DFT results

S8 V5 (C2/m, monoclinic), niobium substituting for vanadium (Nb_V) (site 3 of 3), substituted fraction x = 1/10 | SevenNet-l3i5 (machine-learned potential) | energy of substitution: -0.29 eV
Sr2Rh3Sn (R-3m), Ba substituting for Sr, 1 in 8 | WC (remark: doubtful: it includes the strain energy of another functional's geometry) | energy of substitution: 0.32 eV
Ni3 Sn2 (C2/m, monoclinic), aluminum substituting for tin (Al_Sn) (6-fold site), substituted fraction x = 1/12 | PET-OMAD-S (machine-learned potential) | energy of substitution: -0.47 eV
N3 Nb2 Zr1 (P-6m2, hexagonal), sulfur substituting for nitrogen (S_N) (site 1 of 3), substituted fraction x = 1/24 | DFT (PBEsol) | energy of substitution: 2.96 eV
In1 La1 O1 Se2 (Aem2, orthorhombic), yttrium substituting for lanthanum (Y_La), substituted fraction x = 1/8 | hybrid DFT (HSE06) | energy of substitution: 0.25 eV
Mg5PdAl (P4/mmm), In substituting for Mg (14-fold site), 1 in 20 | hybrid DFT (HSE06) | energy of substitution: 0.05 eV
Al2 Ce1 Zn2 (I4/mmm, tetragonal), silver substituting for zinc (Ag_Zn), substituted fraction x = 1/10 | DFT (r2SCAN) (remark: doubtful: it includes the strain energy of another functional's geometry) | energy of substitution: 0.38 eV
Sn4Ge4S3Se5 (Pm), Sb substituting for Se (site 4 of 5), 1 in 10 | PET-OMat-S (machine-learned potential) (remark: doubtful: it includes the strain energy of another functional's geometry) | energy of substitution: 1.45 eV
In2 Pt3 (P63/mmc, hexagonal), ruthenium substituting for indium (Ru_In) (site 3 of 3), substituted fraction x = 1/16 | SevenNet-0 (machine-learned potential) | energy of substitution: 2.97 eV
Y2RuNi3P4 (P-4m2), As substituting for P (site 2 of 3), 1 in 16 | PET-OMAD-S (machine-learned potential) | energy of substitution: 0.80 eV
Au1 Ga7 La2 (P-4m2, tetragonal), silver substituting for gold (Ag_Au), substituted fraction x = 1/4 | PET-OMAD-S (machine-learned potential) | energy of substitution: 0.59 eV
Cu2 Ge1 Hg1 Se2 Te2 (C2, monoclinic), iodine substituting for tellurium (I_Te), substituted fraction x = 1/8 | BEEF-vdW (remark: doubtful: it includes the strain energy of another functional's geometry) | energy of substitution: 0.11 eV
In3Ga5N8 (Cm), Ge substituting for In (site 2 of 3), 1 in 6 | DFT (LDA) (remark: doubtful: it includes the strain energy of another functional's geometry) | energy of substitution: 0.27 eV
MgGeP2 (I-42d), Y substituting for Mg, 1 in 8 | DFT (PBEsol) | energy of substitution: 0.12 eV
ordered Sn0.125Si0.875 (Pmm2, orthorhombic), aluminum substituting for silicon (Al_Si) (site 4 of 7), substituted fraction x = 1/28 | DFT (PBEsol) | energy of substitution: 0.36 eV
W2MoTe6 (P-6m2), Nb substituting for Mo, 1 in 4 | rVV10 | energy of substitution: -0.50 eV
ordered Si0.5Ge0.375Sn0.125 (Cmm2, orthorhombic), cobalt substituting for silicon (Co_Si) (next to 1 Ge, 2 Si and 1 Sn), substituted fraction x = 1/16 | DFT (LDA) (remark: doubtful: it includes the strain energy of another functional's geometry) | energy of substitution: 1.28 eV
Ruddlesden-Popper Ba2ZrO4 (I4/mmm), Pd substituting for Zr, 1 in 5 | r2SCAN+rVV10 | energy of substitution: 9.21 eV
ordered Cd0.8Zn0.2S0.2Te0.8 (Cm, monoclinic), bismuth substituting for tellurium (Bi_Te) (site 2 of 4), substituted fraction x = 1/12 | hybrid DFT (HSE06) | energy of substitution: 2.33 eV
monoclinic EuI2, chlorine substituting for iodine (Cl_I) (4-fold site), substituted fraction x = 1/16 | DFT (r2SCAN) | energy of substitution: -0.88 eV
Co1 Fe5 Mn2 (I4/mmm, tetragonal), nickel substituting for cobalt (Ni_Co), substituted fraction x = 1/4 | MACE-MPA-0 (machine-learned potential) | energy of substitution: 0.12 eV
Ga1 Ru2 Y5 (Fmmm, orthorhombic), cadmium substituting for gallium (Cd_Ga), substituted fraction x = 1/4 | DFT (PBEsol) | energy of substitution: 0.46 eV
F6 Ga1 Sn1 Tl1 (P3, trigonal), silver substituting for tin (Ag_Sn), substituted fraction x = 1/6 | DFT (r2SCAN) | energy of substitution: 2.72 eV
ordered TiTa0.5Nb0.5N2 (I4/mmm, tetragonal), carbon substituting for nitrogen (C_N) (next to 1 Nb, 1 Ta and 4 Ti), substituted fraction x = 1/20 | PET-MAD-S 1.6 (machine-learned potential) | energy of substitution: 0.80 eV
hcp Ru (P63/mmc, hexagonal), arsenic substitutional (As_Ru), substituted fraction x = 1/36 | DFT (r2SCAN) | energy of substitution: 0.79 eV
A15 Nb3Al (Pm-3n, cubic), antimony substituting for aluminum (Sb_Al), substituted fraction x = 1/8 | hybrid DFT (HSE06) | energy of substitution: -0.65 eV
CsCl-type RuSi, indium substituting for silicon (In_Si), substituted fraction x = 1/16 | DFT (LDA) | energy of substitution: 2.08 eV
Ni5 Si1 Ti1 (P4/mmm, tetragonal), iron substituting for nickel (Fe_Ni) (12-fold site), substituted fraction x = 1/20 | hybrid DFT (HSE06) | energy of substitution: 1.79 eV
AlB2-type TiB2 (P6/mmm), In substituting for Ti, 1 in 8 | optB88-vdW (remark: doubtful: it includes the strain energy of another functional's geometry) | energy of substitution: 6.93 eV
MoRu3Al2 (P4/mmm), Zn substituting for Al, 1 in 8 | DFT (PBEsol) | energy of substitution: 1.56 eV
ordered LaFeGe0.5Si0.5 (P4mm, tetragonal), aluminum substituting for silicon (Al_Si), substituted fraction x = 1/4 | PET-MAD-S 1.6 (machine-learned potential) | energy of substitution: 1.07 eV
Hf2STe3 (Pm), As substituting for Te (site 2 of 3), 1 in 12 | BEEF-vdW | energy of substitution: 0.89 eV